First-principles data

Task: estimate the r2SCAN meta-GGA result for decohesion at a (100) layer of silver atoms substituting for copper in Cu (space group Fm$\bar{3}$m) (Ag at the cleaved surface after relaxation, Ag areal density 3.92 nm⁻², i.e. 1 per 4 in-plane primitive cells, uncharged cell, interlayer spacing 1.79 Å at the cut).
Answer: work function (of the face with Ag) 4.50 eV